DFT (PBE) gives VWSi4 (Cmmm) (+1% uniaxial strain along [100]) a D(E) averaged from about 0.2 eV below to about 0.2 eV above EF of 0.327 states/eV per atom. DFT-LDA gives trigonal Hf1 S1 Se3 Sn1 (P3m1, #156) (+1% biaxial strain in the (0001) plane) a me* of 0.39 m0. DFT (PBEsol) predicts that TaVS5 (I4mm) has an average volume per atom of 30.9 A^3/atom. MACE-MPA-0 (machine-learned potential) predicts that LiCuO2 (R-3m) (remark: not the ground state) has a structural energy difference relative to the C2/m form of 79.39 meV/atom. HSE06@PBE gives a sheet of HfZrS2Se2 (+2% biaxial strain in its plane) an EA of 4.78 eV. DFT (PBE) predicts that tetragonal Al1 Ga1 Ni2 (P4/mmm, #123) (-1% biaxial strain in the (110) plane) has a calculated energy band gap of 0.00 eV. rev-vdW-DF2 predicts that hexagonal Pb1 Se2 Ta1 (P6̄m2, #187) has a ΔEf of -0.67 eV/atom. DFT (PBEsol) gives GaAlO3 (Cm) (+1.5% biaxial strain in the (001) plane) a cell length a of 12.25 Å, a lattice parameter b of 3.026 Å, a c of 5.677 Å, a mass per unit volume of 4.709 g cm⁻³, a mean NN distance of 1.833 Å and a d_min(O–first shell) of 1.776 Å. MACE-MPA-0+D3(BJ) (machine-learned potential) predicts that rhombohedral Al1 Ga1 O6 Sc2 (R3, #146) has an incompressibility of 194 GPa. PET-OMat-S (machine-learned potential) predicts that Mn2FePtZn4 (Pmmm) has a G_VRH of 54.01 GPa, a VRH-averaged elastic modulus E of 140.6 GPa, a νH of 0.301, an isotropic aggregate VP of 4.510 km/s, a polycrystalline transverse sound velocity of 2.404 km/s and a Debye temperature from elastic constants of 333.2 K. DFT (PBE) gives monoclinic Co1 Mo2 Ru3 (Cm, #8) (+0.8% uniaxial strain along [010]) a D(E) averaged from about 0.2 eV below to about 0.2 eV above EF of 1.053 states/eV per atom, an elastic strain energy of 0.864 meV/atom and a uniaxial stress (tension positive) of 2.518 GPa. DFT-LDA predicts that TiTaW2 (P4/mmm) has a D(E) averaged from about 0.2 eV below to about 0.2 eV above EF of 1.159 states/eV per atom and an average Fermi velocity of 5.060 10⁵ m/s. DFT (PBE) gives hexagonal N2 Ta1 V1 (P6̄, #174) (+1% biaxial strain in the (0001) plane) a D(E) averaged from about 0.4 eV below to about 0.4 eV above EF of 0.243 states/eV per atom, an elastic strain energy of 4.086 meV/atom and an avg. in-plane stress (+ = tension) of 6.338 GPa. DFT-LDA predicts that hexagonal B3 In1 N4 (P6̄m2, #187) (remark: doubtful) has a D(E) averaged from about 0.2 eV below to about 0.2 eV above EF of 0.101 states/eV per atom. GFN1-xTB (tight binding) predicts that Si11C (Pm) (-0.5% biaxial strain in the (001) plane) has a D(E) averaged from about 0.4 eV below to about 0.4 eV above EF of 0.104 states/eV per atom, an elastic strain energy of 0.590 meV/atom and an avg. in-plane stress (+ = tension) of -0.864 GPa. PW91 predicts that trigonal Co1 Ni1 Pt1 (P3m1, #156) has a D(E) averaged from about 0.2 eV below to about 0.2 eV above EF of 1.141 states/eV per atom, an average Fermi velocity of 3.365 10⁵ m/s, a spin polarization near EF of -70.16 % and a largest local spin magnetic moment μ_spin of 1.819 μ_B. PBEsol0 gives rhombohedral Pb1 Sb2 Te4 (R3̄m, #166) a calculated energy band gap of 1.03 eV. DFT (PBE) gives L12 TiCo3 (Pm-3m) a net magnetization of 0.68 μ_B/atom. DFT (PBEsol) predicts that GaAl2BN4 (Cm) has a cell length a of 11.01 Å, a lattice parameter b of 3.006 Å, a c of 5.189 Å, a mass per unit volume of 4.157 g cm⁻³, a mean NN distance of 1.737 Å and a lattice angle β of the conventional cell of 117.5 °. DFT (PBE) predicts that hexagonal C2 Nb1 Ta1 (P6̄, #174) has a D(E) averaged from about 0.4 eV below to about 0.4 eV above EF of 0.533 states/eV per atom. r2SCAN meta-GGA predicts that B2 ScAg (Pm-3m) (remark: without LO-TO splitting) has a highest Γ-point phonon frequency of 164 cm^-1. r2SCAN meta-GGA gives HfZrN2 (P-3m1) a mass per unit volume of 10.07 g cm⁻³, a mean NN distance of 2.282 Å, a cell length a of 3.170 Å, a c of 5.640 Å and a mean Zr-site bond distance (CN = 6) of 2.371 Å. DFT (PBEsol) gives orthorhombic Co2 Ni1 Pt1 (Cmmm, #65) (-1.5% uniaxial strain along [001]) an average volume per atom of 11.7 A^3/atom. DFT (PBEsol) predicts that orthorhombic InI (indium(I) iodide) (Cmcm, #63) has a me* of 0.18 m0.